NdMg<sub>6</sub>Pt<sub>3</sub> [P-6m2, No. 187] by DFT-r2SCAN → V/N 20.6 Å3/atom